yttrium oxide fluoride (Fddd), n-type conduction | HSE06+SOC | Seebeck coefficient S at T = 300 K and doping concentration 1e+18 cm⁻³: -415 uV/K | Seebeck coefficient S at T = 300 K and doping concentration 1e+19 cm⁻³: -224 uV/K | Seebeck coefficient S at T = 300 K and doping concentration 1e+20 cm⁻³: -75 uV/K
ScPSe<sub>2</sub>S<sub>2</sub> (P-1), hole transport | HSE06+SOC | Seebeck coefficient S at T = 300 K and doping concentration 1e+18 cm⁻³: 623 uV/K | Seebeck coefficient S at T = 300 K and doping concentration 1e+19 cm⁻³: 426 uV/K | Seebeck coefficient S at T = 300 K and doping concentration 1e+20 cm⁻³: 234 uV/K | Seebeck coefficient S at T = 300 K and doping concentration 1e+21 cm⁻³: 83 uV/K